crystal	symmetry	case	theory	lattice constant a [Å]	b lattice parameter [Å]	unit cell dimension c [Å]	density [g/cm3]	nearest-neighbor distance averaged over all atoms [Å]	shortest bond length from Mn to its first coordination sphere [Å]
intermetallic Ir$_4$Mn	C2/m	P = 2 GPa	GGA-PBEsol	4.653	2.685	10.94	20.23	2.615	2.568